When F at the N position neighboring Fe at the Ga position (FN–FeGa) in hexagonal GaN (charge +1, Cs symmetry, atom: the defect's F, with 3 Ga as neighbours) is calculated with PBEsol at r2SCAN's lattice, the largest wavenumber from the one-atom partial Hessian (rest of the lattice frozen) is 283 cm⁻¹.
When Al on Si's site next to P on Si's site in 3C-SiC (F-43m) (3C polytype, charge 0, Cs symmetry, atom: the defect's P, with 4 C as neighbours) is calculated with PBEsol at r2SCAN's lattice, the largest wavenumber from the one-atom partial Hessian (rest of the lattice frozen) is 531 cm⁻¹.